Compound  Space group  Method  Result
LiCu3MnSe4  P-43m  PBEsol+DMFT  largest persistent d-electron local moment in the paramagnet 3.727 Bohr magnetons; maximum equal-time d-shell moment 3.886 Bohr magnetons
Zr6MnSn2  P-62m  PBEsol+DMFT  largest persistent d-electron local moment in the paramagnet 0.441 Bohr magnetons; maximum equal-time d-shell moment 2.056 Bohr magnetons; effective mass enhancement 1.090
Ti2AlO  P63/mmc  PBEsol+DMFT  largest persistent d-electron local moment in the paramagnet 0.166 Bohr magnetons; maximum equal-time d-shell moment 1.603 Bohr magnetons
Zr2Rh2In  P4/mbm  PBEsol+DMFT  largest persistent d-electron local moment in the paramagnet 0.030 Bohr magnetons; maximum equal-time d-shell moment 1.209 Bohr magnetons